Simulation summary

Q: What does HSE06 give for the (100) surface of Rb₂Pt(CN)₄ (rubidium tetracyanoplatinate) [Imma] (outermost layer half a plane of Rb, subsurface N, from the bulk band edges)?
A: The valence band maximum below the vacuum level is 5.4 eV.

Q: What does r2SCAN with HSE06 band edges give for a Zr substitutional on Tm in Tm₂Ti₂O₇ (thulium titanate) [Fd3̄m] (in the growth environment that most promotes this defect)?
A: The defect formation energy ΔHD,q (q = +1, EF = EV) is -2.69 eV and the defect formation energy ΔHD,q (q = -1, EF = EV) is 4.55 eV.

Q: What does r2SCAN give for a random substitutional alloy of Ta₅Ge₁.₅Ga₁.₅ [I4/mcm]?
A: The average volume per atom is 17 Å³ per atom.

Q: What does HSE06 give for a Cu substitutional on Mg in beta-magnesium pyrophosphate?
A: The E(1-/0) - E_VBM is 4.09 eV and the E_CBM - E(1-/0) is 3.40 eV.